At the DFT (r2SCAN) level, monoclinic Zr8O3N2 (C2/m, no. 12) shows a density of states at the Fermi energy of 0.30 per eV per atom.
At the DFT (r2SCAN) level, Cu2MgInS4 (I-42m) shows an average volume per atom of 20.6 Å3/atom.
At the r2SCAN+rVV10 level, trigonal TlHgUCl6 (P-31c, no. 163) shows a magnetization M of 0.00 μB per atom.
According to DFT (r2SCAN), Mg14HfZn (Amm2) has a NN Mg–Zn separation of 2.98 angstrom, a Mg–Mg nearest-neighbor distance of 3.02 angstrom and a NN Mg–Hf separation of 3.05 angstrom.